Computed values

| compound | space group | system | functional | remark | result | lab value |
|---|---|---|---|---|---|---|
| an extra W atom in amorphous SiO2 of ordinary density, built by bond switching | - | mean over cells' lowest sites | r2SCAN+rVV10 on r2SCAN geometries | not checked against measurements; the glass is a bond-switching model | transition level ε(3+/2+) measured from the VBM 0.57 eV; transition level ε(2+/1+) measured from the VBM 2.10 eV; transition level ε(1+/0) measured from the VBM 3.14 eV | - |
| 4H-silicon carbide | - | (N_i–S_C) defect complex, energetically preferred configuration in each charge state | HSE | not checked against measurements | transition level ε(1+/1−) measured from the VBM 2.88 eV; pressure coefficient of the (+1/-1) transition level relative to the valence band maximum 5 meV/GPa; d(E_C − E_T)/dp, +1/-1 level -3 meV/GPa | - |
| diamond-cubic germanium | Fd-3m, #227 | Au_Ge, energetically preferred configuration in each charge state | r²SCAN | the spin is unsure | transition level ε(0/1−) measured from the VBM 0.16 eV; pressure coefficient of the (0/-1) transition level relative to the valence band maximum -3 meV/GPa; d(E_C − E_T)/dp, 0/-1 level 50 meV/GPa | Ge (Fd-3m): defect level above the valence band = 0.15 eV (for Au, acceptor) |
| Re substituting for Sn in free-standing monolayer 1T-SnS2 | - | - | HSE | such values missed their lab check | transition level ε(1−/2−) measured from the VBM 2.91 eV; transition level ε(1−/2−) measured down from the CBM -0.39 eV; ε(-1/-2) − E_vac -4.53 eV | - |
| monoclinic hafnium oxide | - | (V_O–S_O) defect complex, energetically preferred configuration in each charge state | HSE | its two charges lie on unlike sites or axes; not checked against measurements | transition level ε(1+/0) measured from the VBM 4.45 eV; pressure coefficient of the (+1/0) transition level relative to the valence band maximum -3 meV/GPa; d(E_C − E_T)/dp, +1/0 level 3 meV/GPa | - |
| hexagonal germanium dioxide | - | (Y_Ge–N_O) defect complex, energetically preferred configuration in each charge state | DD-r2SCAN | the pair may not be bound; not checked against measurements | transition level ε(1−/2−) measured from the VBM 4.90 eV; pressure coefficient of the (-1/-2) transition level relative to the valence band maximum -91 meV/GPa; d(E_C − E_T)/dp, -1/-2 level 138 meV/GPa | - |
| cubic diamond (carbon) | - | (Ge_C–B_C) defect complex, energetically preferred configuration in each charge state | DD-r2SCAN | - | transition level ε(1+/0) measured from the VBM 0.52 eV; pressure coefficient of the (+1/0) transition level relative to the valence band maximum 2 meV/GPa; d(E_C − E_T)/dp, +1/0 level 4 meV/GPa | - |
| 1T-ZrS2 (monolayer, free-standing), defect: Sb adatom | - | - | dielectric-dependent range-separated hybrid r2SCAN | such values missed their lab check | transition level ε(2+/1+) measured from the VBM 1.37 eV; transition level ε(2+/1+) measured down from the CBM 1.49 eV; ε(+2/+1) − E_vac -6.14 eV; transition level ε(1+/0) measured from the VBM 1.90 eV; transition level ε(1+/0) measured down from the CBM 0.96 eV; ε(+1/0) − E_vac -5.60 eV | - |
| alpha-quartz SiO2 | P3221 | As on Si's site next to a vacancy of Si, in its lowest form at each charge | DD-r2SCAN | depends on the cell's size; not checked against measurements | transition level ε(1+/0) measured from the VBM 4.32 eV; pressure coefficient of the (+1/0) transition level relative to the valence band maximum 36 meV/GPa; d(E_C − E_T)/dp, +1/0 level 93 meV/GPa | - |
| Pb_Ga defect in a free-standing GaS monolayer | - | - | rev-vdW-DF2 | such values missed their lab check | transition level ε(1+/0) measured from the VBM 1.14 eV; transition level ε(1+/0) measured down from the CBM 1.29 eV; ε(+1/0) − E_vac -5.30 eV; transition level ε(0/1−) measured from the VBM 1.71 eV; transition level ε(0/1−) measured down from the CBM 0.72 eV; ε(0/-1) − E_vac -4.73 eV | - |
| As2Se3 | C2/m | B on Se's site, on the 4i site with 3 As neighbours at a mean 2.64 Å | DD-RSH-CAM | a charge may not be stable; a lower state may be missing; this method missed its lab check | transition level ε(3+/1+) measured from the VBM 0.21 eV; transition level ε(3+/1+) measured down from the CBM 0.72 eV; transition level ε(1+/3−) measured from the VBM 0.79 eV; transition level ε(1+/3−) measured down from the CBM 0.15 eV | - |
| monoclinic zirconia | P21/c, #14 | (Sr_Zr–N_O) defect complex, energetically preferred configuration in each charge state | HSE | not checked against measurements | transition level ε(3+/2+) measured from the VBM 1.25 eV; pressure coefficient of the (+3/+2) transition level relative to the valence band maximum 9 meV/GPa; d(E_C − E_T)/dp, +3/+2 level -12 meV/GPa | - |
| amorphous Ta2O5 with one added Co atom | - | mean over the most stable site of each cell | DD-PBE0 on r2SCAN geometries | not checked against measurements; a learned potential made the glass | transition level ε(3+/2+) measured from the VBM 1.52 eV; transition level ε(2+/1+) measured from the VBM 4.28 eV | - |
| cubic yttrium oxide | - | Bi_Y, 6-coordinate Y site, mean Y–O bond length 2.28 Å, spin-only moments 1 μB (charge +1) and 0 μB (charge 0) | HISS | one charge is never the lowest (negative U); this method missed its lab check | transition level ε(1+/0) measured from the VBM 2.15 eV; transition level ε(1+/0) measured down from the CBM 4.27 eV | - |
| wurtzite gallium nitride | - | (Mn_Ga–F_N) defect complex, N↑ − N↓ equivalent to 4 μB at q = 0 and 5 μB at q = -1 | r²SCAN | one charge is never the lowest (negative U); may be a broken-symmetry spin state; it has rearranged away from the named sites; this method missed its lab check | transition level ε(0/1−) measured from the VBM 2.35 eV; transition level ε(0/1−) measured down from the CBM 0.02 eV | - |
| monoclinic gallium oxide | - | Cd_Ga, energetically preferred configuration in each charge state | r²SCAN | not checked against measurements | transition level ε(1+/0) measured from the VBM 0.05 eV; pressure coefficient of the (+1/0) transition level relative to the valence band maximum 10 meV/GPa; d(E_C − E_T)/dp, +1/0 level 35 meV/GPa | - |
| α-beryllium oxide | - | Fe_i | G0W0 from r2SCAN + r2SCAN relaxation energies | a lower state may be missing; not converged with the cell's size; less sure for a partly filled d or f shell; a charge may not be stable; an unsure finite-size correction; the host's gap may be too narrow; not checked against measurements | transition level ε(2−/4−) measured from the VBM 10.40 eV | - |
| beta-silicon nitride | P63/m, #176 | (Hf_Si–C_Si) defect complex, N↑ − N↓ equivalent to 0 μB at q = -2 and 1 μB at q = -3 | HSE | it has rearranged away from the named sites | transition level ε(2−/3−) measured from the VBM 4.68 eV; transition level ε(2−/3−) measured down from the CBM 1.09 eV | - |
| YAl3N4 | Cm | Pt on Al's site, an ordered alloy, on the 2a site with 4 N neighbours at a mean 1.95 Å | HSE | spin-orbit coupling matters here, and is left out; less sure for a partly filled d or f shell; a charge may not be stable; the host's gap may be too narrow | transition level ε(2−/3−) measured from the VBM 2.70 eV; transition level ε(2−/3−) measured down from the CBM 1.03 eV | - |
| ordered ZnSe0.25S0.75 | P-43m, #215 | As_i, alloy with ordered site occupancies | DD-RSH-CAM | a lower state may be missing; the guest may have taken a host atom's site; this method missed its lab check | transition level ε(3+/1+) measured from the VBM 1.06 eV; transition level ε(3+/1+) measured down from the CBM 2.65 eV | - |
| O on N's site beside O on N's site in free-standing monolayer h-BN | - | - | HSE | a charge is only barely stable; such values missed their lab check | transition level ε(0/1−) measured from the VBM 5.53 eV; ε(0/-1) − E_vac -1.04 eV | - |
| cubic BAs | F-43m | Ba on B's site | DD-RSH-CAM | not converged with the cell's size; this method missed its lab check | transition level ε(1+/0) measured from the VBM 0.40 eV; transition level ε(1+/0) measured down from the CBM 1.39 eV | - |
| one extra Ag atom in phosphosilicate glass whose P:Si atomic ratio is 1:8 | - | mean over the most stable site of each cell | r²SCAN | not checked against measurements; the glass is a bond-switching model | transition level ε(1+/1−) measured from the VBM 4.09 eV | - |
| zinc-blende indium phosphide | F-43m, #216 | Cu_In, N↑ − N↓ equivalent to 1 μB at q = -1 and 0 μB at q = -2 | r²SCAN | this method missed its lab check | transition level ε(1−/2−) measured from the VBM 0.54 eV; transition level ε(1−/2−) measured down from the CBM 0.48 eV | - |